Calculated properties

[r2SCAN on HSE06 geometries] α-GaN, vacancy-vacancy pair (V(Ga)–V(N)), charge -1, spin 1/2, about C1 symmetry, nucleus: Ga with 4 N at 1.95 Å, 3.49 Å from the atom with the most spin (remark: the isotropic part lacks core polarization; in a test radical the isotropic part was over 25% off the all-electron value): ⁶⁹Ga isotropic hyperfine coupling = -8.82 MHz, axial hyperfine coupling constant b of ⁶⁹Ga (with A∥ = a + 2b) = 0.50 MHz
[PBEsol on HSE06 geometries] β-Ga₂O₃ in C2/m, carbon-vacancy pair (C(O)–V(O)), charge +1, spin 1/2, on the O site with 3 Ga at a mean 1.91 Å and the O site with 4 Ga at a mean 2.01 Å, about Cs symmetry, nucleus: Ga with 3 O at 1.87 to 1.89 Å and 1 C at 1.94 Å, 1.94 Å from the atom with the most spin (remark: this charge is never the stable one; the isotropic part lacks core polarization): ⁶⁹Ga isotropic hyperfine coupling = -95.7 MHz, axial hyperfine coupling constant b of ⁶⁹Ga (with A∥ = a + 2b) = 11.0 MHz
[r2SCAN on HSE06 geometries] InGaZnO4 in P2/m, Si on Ga's site next to a vacancy of Zn, Ga and Zn ordered in rows, charge 0, spin 1/2, about C1 symmetry, nucleus: Ga with 5 O at 1.87 to 2.18 Å, 1.89 Å from the atom with the most spin (remark: this charge is never the stable one; the isotropic part lacks core polarization; in a test radical the isotropic part was over 25% off the all-electron value): ⁶⁹Ga isotropic hyperfine coupling = -98.5 MHz, axial hyperfine coupling constant b of ⁶⁹Ga (with A∥ = a + 2b) = -1.18 MHz